{"compound": "Sr-substituted polar orthorhombic Hf0.5Zr0.5O2 with Sr on 3.12% of cation sites and 1.56% of the O sites vacant to compensate it", "system": "(001) film, +1% biaxial strain, Zr16Hf15SrO63 SQS cell, single domain, axis 1 = long axis, axis 3 ∥ P (fluorite reference)", "method": "DFT (r2SCAN)", "remark": "not checked against measurements", "elastic stiffness coefficient c11 (Voigt notation) [GPa]": 293, "elastic stiffness coefficient c22 (Voigt notation) [GPa]": 366, "elastic stiffness coefficient c33 (Voigt notation) [GPa]": 360, "elastic stiffness coefficient c23 (Voigt notation) [GPa]": 114, "elastic stiffness coefficient c13 (Voigt notation) [GPa]": 85, "elastic stiffness coefficient c12 (Voigt notation) [GPa]": 102}
{"compound": "wurtzite-structure ZnO with 8.33% of its cation sites occupied by Be", "system": "(0001) film, equibiaxial strain 0%, one SQS realization (Zn44Be4O48), single polarization domain", "method": "DFT (r2SCAN)", "remark": "not checked against measurements", "elastic stiffness coefficient c11 (Voigt notation) [GPa]": 219, "elastic stiffness coefficient c12 (Voigt notation) [GPa]": 128, "elastic stiffness coefficient c13 (Voigt notation) [GPa]": 113, "elastic stiffness coefficient c33 (Voigt notation) [GPa]": 232, "elastic stiffness coefficient c44 (Voigt notation) [GPa]": 43}
{"compound": "ZrO2:(Sr,Mo) in the polar Pca2₁ phase, on 3.12% and 3.12% of cation sites respectively", "system": "zero stress, single Zr30SrMoO64 SQS, single domain, axis 1 ∥ long axis, axis 3 ∥ P (fluorite reference)", "method": "DFT-PBEsol", "remark": "not checked against measurements", "elastic stiffness coefficient c11 (Voigt notation) [GPa]": 314, "elastic stiffness coefficient c22 (Voigt notation) [GPa]": 353, "elastic stiffness coefficient c33 (Voigt notation) [GPa]": 340, "elastic stiffness coefficient c23 (Voigt notation) [GPa]": 119, "elastic stiffness coefficient c13 (Voigt notation) [GPa]": 96, "elastic stiffness coefficient c12 (Voigt notation) [GPa]": 124}
{"compound": "wurtzite-structure Al0.75Sc0.25N with 2.08% of its cation sites occupied by In", "system": "zero stress, single Al35Sc12InN48 SQS, monodomain state", "method": "DFT (r2SCAN)", "remark": "not checked against measurements", "elastic stiffness coefficient c11 (Voigt notation) [GPa]": 327, "elastic stiffness coefficient c12 (Voigt notation) [GPa]": 143, "elastic stiffness coefficient c13 (Voigt notation) [GPa]": 126, "elastic stiffness coefficient c33 (Voigt notation) [GPa]": 254, "elastic stiffness coefficient c44 (Voigt notation) [GPa]": 103}
{"compound": "Ba-substituted polar orthorhombic Hf0.5Zr0.5O2 with Ba on 6.25% of cation sites and 3.12% of the O sites vacant to compensate it", "system": "(111) film, -2% biaxial strain, Hf15Zr15Ba2O62 SQS cell, single domain, axis 1 = long axis, axis 3 ∥ P (fluorite reference)", "method": "DFT-PBEsol", "remark": "not checked against measurements", "elastic stiffness coefficient c11 (Voigt notation) [GPa]": 366, "elastic stiffness coefficient c22 (Voigt notation) [GPa]": 303, "elastic stiffness coefficient c33 (Voigt notation) [GPa]": 304, "elastic stiffness coefficient c23 (Voigt notation) [GPa]": 87, "elastic stiffness coefficient c13 (Voigt notation) [GPa]": 112, "elastic stiffness coefficient c12 (Voigt notation) [GPa]": 140}
{"compound": "ZrO2:Y (Pca2₁, Y on 6.25% of cation sites, 1.56% of O sites vacant for charge balance), dopants filling adjacent (010) cation planes in turn", "system": "zero stress, Zr30Y2O63 supercell, single domain, axis 1 ∥ long axis, axis 3 ∥ P (fluorite reference)", "method": "DFT (LDA)", "remark": "not checked against measurements", "elastic stiffness coefficient c11 (Voigt notation) [GPa]": 383, "elastic stiffness coefficient c22 (Voigt notation) [GPa]": 379, "elastic stiffness coefficient c33 (Voigt notation) [GPa]": 363, "elastic stiffness coefficient c23 (Voigt notation) [GPa]": 128, "elastic stiffness coefficient c13 (Voigt notation) [GPa]": 127, "elastic stiffness coefficient c12 (Voigt notation) [GPa]": 160}
{"compound": "wurtzite Al0.83Sc0.17N with Lu on 16.7% of the cation sites", "system": "stress-free, one quasi-random Al32Sc8Lu8N48 cell, single domain", "method": "DFT (LDA)", "remark": "not checked against measurements", "elastic stiffness coefficient c11 (Voigt notation) [GPa]": 292, "elastic stiffness coefficient c12 (Voigt notation) [GPa]": 152, "elastic stiffness coefficient c13 (Voigt notation) [GPa]": 137, "elastic stiffness coefficient c33 (Voigt notation) [GPa]": 207, "elastic stiffness coefficient c44 (Voigt notation) [GPa]": 94}
{"compound": "w-Al0.75Sc0.25N with 6.25% Si and 2.08% compensating vacancies on the cation sublattice", "system": "(0001) film, equibiaxial strain +3%, one SQS realization (Al32Sc12Si3N48), single polarization domain", "method": "DFT-PBEsol", "remark": "not checked against measurements", "elastic stiffness coefficient c11 (Voigt notation) [GPa]": 275, "elastic stiffness coefficient c12 (Voigt notation) [GPa]": 118, "elastic stiffness coefficient c13 (Voigt notation) [GPa]": 113, "elastic stiffness coefficient c33 (Voigt notation) [GPa]": 113, "elastic stiffness coefficient c44 (Voigt notation) [GPa]": 112}
{"compound": "polar Pca2₁ phase of Hf0.5Zr0.5O2 with 6.25 cat.% Ge", "system": "(111) film, 0% biaxial strain, Hf15Zr15Ge2O64 SQS cell, single domain, axis 1 = long axis, axis 3 ∥ P (fluorite reference)", "method": "DFT-PBEsol", "remark": "not checked against measurements", "elastic stiffness coefficient c11 (Voigt notation) [GPa]": 309, "elastic stiffness coefficient c22 (Voigt notation) [GPa]": 370, "elastic stiffness coefficient c33 (Voigt notation) [GPa]": 373, "elastic stiffness coefficient c23 (Voigt notation) [GPa]": 130, "elastic stiffness coefficient c13 (Voigt notation) [GPa]": 97, "elastic stiffness coefficient c12 (Voigt notation) [GPa]": 122}
{"compound": "Si-doped polar orthorhombic (Pca2_1) HfO2 with Si on 6.25% of the cation sites and uncompensated vacancies on 3.12% of the O sites", "system": "zero stress, single Hf30Si2O62 SQS, single domain, axis 1 ∥ long axis, axis 3 ∥ P (fluorite reference)", "method": "DFT-PBEsol", "remark": "not checked against measurements", "elastic stiffness coefficient c11 (Voigt notation) [GPa]": 353, "elastic stiffness coefficient c22 (Voigt notation) [GPa]": 382, "elastic stiffness coefficient c33 (Voigt notation) [GPa]": 361, "elastic stiffness coefficient c23 (Voigt notation) [GPa]": 137, "elastic stiffness coefficient c13 (Voigt notation) [GPa]": 112, "elastic stiffness coefficient c12 (Voigt notation) [GPa]": 149}
{"compound": "wurtzite ZnO doped with Mg (50% of all cation sites), with the dopants filling adjacent c-planes in sequence", "system": "Zn24Mg24O48 periodic cell, no epitaxial constraint, relaxed lattice, free of domain walls", "method": "DFT (LDA)", "remark": "not checked against measurements", "elastic stiffness coefficient c11 (Voigt notation) [GPa]": 214, "elastic stiffness coefficient c12 (Voigt notation) [GPa]": 125, "elastic stiffness coefficient c13 (Voigt notation) [GPa]": 110, "elastic stiffness coefficient c33 (Voigt notation) [GPa]": 185, "elastic stiffness coefficient c44 (Voigt notation) [GPa]": 45}
{"compound": "polar orthorhombic (Pca21) Hf0.5Zr0.5O2 with Al on 6.25% of the cation sites and compensating vacancies on 1.56% of the O sites", "system": "(001) film at -2% biaxial strain, one quasi-random Hf15Zr15Al2O63 cell, single domain, axis 1 the long one and 3 along the polarization as counted from fluorite", "method": "r2SCAN+rVV10", "remark": "not checked against measurements", "elastic stiffness coefficient c11 (Voigt notation) [GPa]": 414, "elastic stiffness coefficient c22 (Voigt notation) [GPa]": 411, "elastic stiffness coefficient c33 (Voigt notation) [GPa]": 432, "elastic stiffness coefficient c23 (Voigt notation) [GPa]": 154, "elastic stiffness coefficient c13 (Voigt notation) [GPa]": 126, "elastic stiffness coefficient c12 (Voigt notation) [GPa]": 187}